threefold-coordinated Si atom bonded to two Si and one O, close to the HfSiO4/Si(001) interface, 0.6 Å into the Si from interface 2, the lower (001) face of Si against HfSiO4, total charge 0, reaction: Si• + HF → Si-F + H
functional: HSE06
remark: one path at one site in one model; the released atom ends up bonded, not free; an end point may not be fully relaxed; the path dips below its start; not checked against measurements
initial-state energy on the reaction path, measured from the bare neutral dangling bond and isolated HF: -0.13 eV